Relaxed structures from a DFT study of the gas-phase ligand exchange Ga(C2H5)3 + SiCl(CH3)3 → Ga(C2H5)2Cl + Si(CH2CH3)(CH3)3

They can include metastable forms and fragments. Learned potentials proposed many of the starting structures.

The reactants' complex (9 C, 1 Cl, 1 Ga, 24 H and 1 Si atoms, singlet), relaxed in ωB97X-D3(BJ):
36
pbc="F F F"
Ga 0.99 -0.846 -0.953
C 1.678 -2.531 -0.162
H 0.824 -3.082 0.268
H 2.03 -3.159 -1.003
C 2.794 -2.38 0.877
H 2.469 -1.766 1.734
H 3.13 -3.35 1.284
H 3.681 -1.884 0.449
C -0.636 -0.994 -2.088
H -0.297 -1.079 -3.137
H -1.213 -0.054 -2.055
C -1.525 -2.189 -1.728
H -2.429 -2.26 -2.358
H -1.861 -2.143 -0.678
H -0.978 -3.14 -1.836
C 2.154 0.76 -1.104
H 1.606 1.565 -1.623
H 2.965 0.469 -1.799
C 2.773 1.293 0.194
H 2.001 1.608 0.916
H 3.376 0.524 0.703
H 3.431 2.162 0.021
C -3.241 0.549 0.407
H -4.013 1.323 0.268
H -3.626 -0.196 1.12
H -3.075 0.049 -0.558
Si -1.678 1.324 1.04
C -0.924 2.506 -0.174
H -0.763 2.031 -1.152
H -1.603 3.364 -0.314
H 0.043 2.887 0.187
C -1.906 2.097 2.714
H -2.626 2.93 2.651
H -0.954 2.495 3.096
H -2.291 1.365 3.44
Cl -0.305 -0.245 1.351
